DFT results

D022 TiAl3 [I4/mmm], -1.5% biaxial strain in the (001) plane | DFT (LDA) | density of states within about 0.2 eV of the Fermi energy: 0.404 states/eV per atom | Fermi velocity averaged over the Fermi surface: 4.829 10⁵ m/s
δ-TiH₂, +2.4% [111] uniaxial strain, lateral dimensions fixed | WC | density of states within about 0.2 eV of the Fermi energy: 0.561 states/eV per atom | Fermi velocity averaged over the Fermi surface: 1.837 10⁵ m/s
orthorhombic indium gold antimonide (InAu₂Sb₃) [No. 44] | DFT-PBEsol | density of states within about 0.2 eV of the Fermi energy: 0.458 states/eV per atom
NaTl-type AlLi, at 7.5 gigapascals | DFT-PBE | density of states within about 0.2 eV of the Fermi energy: 0.161 states/eV per atom | Fermi velocity averaged over the Fermi surface: 5.314 10⁵ m/s
hexagonal tantalum molybdenum selenide (TaMoSe₄) [No. 187] | PBE+D3(BJ) | density of states within about 0.2 eV of the Fermi energy: 0.436 states/eV per atom | Voigt–Reuss–Hill shear modulus: 33.61 GPa | Young's modulus E in the Hill approximation: 83.37 GPa | C11: 169.3 GPa | C12: 48.26 GPa | C13: 11.32 GPa
trigonal titanium niobium nitride (TiNb₂N₃) [No. 164] | DFT (LDA) | density of states within about 0.2 eV of the Fermi energy: 0.450 states/eV per atom
orthorhombic iridium molybdenum oxide (IrMoO₅) [No. 38], (001) biaxial strain, ε = +1.2% | DFT-r2SCAN | density of states within about 0.2 eV of the Fermi energy: 0.259 states/eV per atom | E(ε) − E(0): 6.185 meV/atom | mean in-plane normal stress in the tension-positive convention: 6.537 GPa
monoclinic CoIrGeSi [No. 4], uniaxial [100] strain of +0.75% | LAK (remark: doubtful) | density of states within about 0.2 eV of the Fermi energy: 0.212 states/eV per atom
cubic Nb [No. 229] | rSCAN | density of states within about 0.2 eV of the Fermi energy: 1.465 states/eV per atom | Fermi velocity averaged over the Fermi surface: 5.821 10⁵ m/s
tetragonal tin germanide (SnGe₂) [No. 139] | DFT (LDA) | density of states within about 0.2 eV of the Fermi energy: 0.498 states/eV per atom | Fermi velocity averaged over the Fermi surface: 12.43 10⁵ m/s | energy difference ΔE with respect to the P3m1 phase: 227.8 meV/atom
rock salt CoO [No. 225] | DFT-PBEsol (remark: not the ground state) | density of states within about 0.2 eV of the Fermi energy: 1.936 states/eV per atom | Fermi velocity averaged over the Fermi surface: 1.159 10⁵ m/s | near-E_F spin polarization: -77.35 % | maximum local spin moment: 2.551 μB [expt.: ordered moment = 3.8 μB (NaCl type, for Co, extrapolated to 0 K)]
hexagonal manganese nickel phosphide (MnNiP) [No. 189] | DFT-PBE | density of states within about 0.2 eV of the Fermi energy: 0.637 states/eV per atom | near-E_F spin polarization: -51.96 % | maximum local spin moment: 2.360 μB
tetragonal Ni-Co-Ru-Al compound NiCoRuAl₃ [No. 99] | DFT-PBEsol | density of states within about 0.2 eV of the Fermi energy: 0.403 states/eV per atom
orthorhombic iron nickel boride (Fe₃NiB₄) [No. 44] | DFT-r2SCAN | density of states within about 0.2 eV of the Fermi energy: 0.456 states/eV per atom | near-E_F spin polarization: -0.44 % | maximum local spin moment: 2.096 μB
trigonal hafnium molybdenum nitride (Hf₂MoN₃) [No. 164] | DFT-PBE | density of states within about 0.2 eV of the Fermi energy: 0.472 states/eV per atom
MoPt2 [Immm], +4.5% shear strain between [001] and [010] | DFT (LDA) | density of states within about 0.2 eV of the Fermi energy: 0.609 states/eV per atom | Fermi velocity averaged over the Fermi surface: 5.321 10⁵ m/s